Calculated properties

Hf0.733Ti0.267S3 in P21/m, random substitutional alloy by r²SCAN+rVV10 → average Hf–S nearest-neighbor distance 2.61 angstrom, average Ti–S nearest-neighbor distance 2.54 angstrom
(110)-oriented Sr2NiTeO6 surface in Fm-3m, terminated by 2 O, with Sr2NiTeO2 beneath, from the bulk band edges by HSE06 → VBM depth below vacuum 7.37 eV
(102)-oriented NiPt3 surface in P4/mmm, Pt-terminated, with NiPt beneath by r2SCAN → isotropic part of the surface stress tensor (positive for tension) 3.9 N/m
AgMg2GaTe4 in I-42m, point defect Ni_{Mg}, growth conditions most conducive to defect formation by r²SCAN+rVV10 with HSE06 band edges → defect formation energy at the valence band maximum (q = +2) 1.05 eV, defect formation energy at the valence band maximum (q = +1) 0.55 eV, defect formation energy at the valence band maximum (q = 0) 0.77 eV, defect formation energy at the valence band maximum (q = -1) 2.10 eV, defect formation energy at the valence band maximum (q = -2) 4.38 eV
(010)-oriented C26H36Cd2N2S6 surface in P-1, terminated by 2 H, with H beneath, from the bulk band edges by HSE06 → VBM depth below vacuum 4.70 eV
InAsS3 in Cmc21, point defect S_{As}, growth conditions most conducive to defect formation by r²SCAN+rVV10 with HSE06 band edges → ΔHf (EF = E_VBM + Eg/2) 0.78 eV
(110)-oriented alpha-Mn2GeO4 surface, terminated by 2 O, with GeO beneath, from the bulk band edges by r²SCAN+U → E_vac − E_CBM 3.86 eV
SiGe in F-43m, Ni migration by the interstitial mechanism, ordered zinc-blende, charge 0 by r2SCAN → Em (3D) 0.39 eV
AgInTeS in Cc, point defect H_{i}, growth conditions most conducive to defect formation by r²SCAN+rVV10 with HSE06 band edges (remark: further charges may be stable) → ΔHf (EF = E_VBM + Eg/2) 1.23 eV
(102)-oriented KPdPS4 surface in P42/mnm, terminated by a half-occupied layer of P, with S beneath, from the bulk band edges by r²SCAN+rVV10 → VBM depth below vacuum 5.50 eV
orthorhombic Ca2Sn, point defect N_{Sn} by r²SCAN with HSE06 band edges → number of singly occupied orbitals in the +1 charge state 0.00, number of singly occupied orbitals in the 0 charge state 1
Ba2ZnSb2 in Ibam, point defect V_{Sb} by HSE06 (remark: further charges may be stable) → double donor level (+/2+) above Ev 0.08 eV, double donor level (+/2+) below Ec 0.72 eV, donor level (0/+) above Ev 0.77 eV, donor ionization energy (0/+) 0.03 eV
(100)-oriented C11H18CdO10 surface in P-1, terminated by O (out of H2O), with H (out of CH2), H (out of HO), CO2 (out of CHO2), H (out of CHO2), O (out of HO), CH (out of CH2), 2 H (out of H2O) and 2 C beneath by r²SCAN+rVV10 → outward relaxation of surface O atoms relative to the slab center -1.40 angstrom
Sc2In4O9 in P-3c1, point defect In_{Sc}, growth conditions most conducive to defect formation by r²SCAN with HSE06 band edges → defect formation energy at the valence band maximum (q = 0) -0.07 eV
Zr2Al3 in Fdd2, (010) surface, ending in Al over Zr and, on the other side, ending in Zr over Al by r2SCAN → average surface energy of the two slab faces 2.10 J/m^2, mean direction-averaged surface stress (tensile positive) 1.5 N/m
antifluorite Ca2Ge, point defect V_{Ge} by DD-RSH-CAM (remark: further charges may be stable) → double donor level (+/2+) above Ev 1.00 eV, double donor level (+/2+) below Ec 0.10 eV, donor level (0/+) above Ev 1.08 eV, donor ionization energy (0/+) 0.02 eV
lisiguangite (BiCuPtS3), point defect V_{Cu} by HSE06 → acceptor ionization energy (−/0) 0.01 eV, acceptor level (−/0) below Ec 1.26 eV
α-quartz SiO2, N_{O}–Li_{i} pair by PBE0 → binding energy (energy cost of separating the pair) for (N_{O}–Li_{i})[+] from N_{O}[0] + Li_{i}[+] 0.14 eV, binding energy (energy cost of separating the pair) for (N_{O}–Li_{i})[0] from N_{O}[−] + Li_{i}[+] 1.57 eV
(0001)-oriented BaCu2Si surface in R-3m, terminated by a half-occupied layer of Ba, with Cu beneath by r2SCAN → outward relaxation of surface Ba atoms relative to the slab center -0.25 angstrom
(001)-oriented TbBi2O4Br surface in P4/mmm, terminated by a half-occupied layer of Br, with Bi beneath, from the bulk band edges by r2SCAN (remark: 4f levels left out) → VBM depth below vacuum 7.02 eV
Ag2Al2TeS3 in C2, electron self-trapping by r2SCAN (remark: no self-trapped carrier was found) → E_trap 0.00 eV
(10-10)-oriented Mg3MnH7 surface in P63/mmc, Mg2H3-terminated, with 4 H beneath by r2SCAN → outward relaxation of surface H atoms relative to the slab center 0.13 angstrom, outward relaxation of surface Mg atoms relative to the slab center -0.26 angstrom
(100)-oriented Zr3Ta3N surface in Fd-3m, terminated by a half-occupied layer of Ta2N2, with 2 Ta beneath by r2SCAN → isotropic part of the surface stress tensor (positive for tension) 0.4 N/m
GaAl3N4 in Pm, neutral point defect V_{Ga}, Ga-rich by r2SCAN → E_f 7.54 eV